At the DFT-HSE06 level, Cs2ZrBr2F4 in I4/mmm, tetragonal shows a theoretical E_g of 5.74 eV. At the DFT-HSE06 level, CaCu2Au4 in I4/mmm shows a theoretical E_g of 0.00 eV. At the DFT-HSE06 level, Cs2YbBrCl3 in I4mm, tetragonal shows a theoretical E_g of 2.89 eV. At the r2SCAN+rVV10 level, Cs6ZnBr8 in R-3, rhombohedral shows a theoretical E_g of 4.07 eV. At the DFT-HSE06 level, K3NbSe4 in Pnma shows a theoretical E_g of 2.66 eV. At the DFT-r2SCAN level, Mg2IrZn2 in C2/c, monoclinic shows a theoretical E_g of 0.00 eV. According to DFT-HSE06, Cu3ZnF7 in R3m, rhombohedral has a theoretical E_g of 0.36 eV. At the DFT-HSE06 level, SrZrAs2 in R3m, rhombohedral shows a theoretical E_g of 0.00 eV.